Simulation summary

According to r2SCAN + T-matrix and Boltzmann transport, Cu on the Si site (CuSi) in 3C-silicon carbide (F$\bar{4}$3m, cubic) (neutral defect with 3 unpaired electrons, concentration 1 × 10²⁰ cm⁻³) (remark: this method missed its lab check; leaves out scattering by the defect's spin or reorientation) has a mean phonon-defect scattering rate at 2 THz (mass perturbation only) of 0.12 ns⁻¹, a mean phonon-defect scattering rate at 3 THz (mass perturbation only) of 0.72 ns⁻¹, a mean phonon-defect scattering rate at 4 THz (mass perturbation only) of 3.1 ns⁻¹, a mean phonon-defect scattering rate at 6 THz (mass perturbation only) of 47 ns⁻¹, a mean phonon-defect scattering rate at 8 THz (mass perturbation only) of 120 ns⁻¹ and a mean phonon-defect scattering rate at 12 THz (mass perturbation only) of 46 ns⁻¹.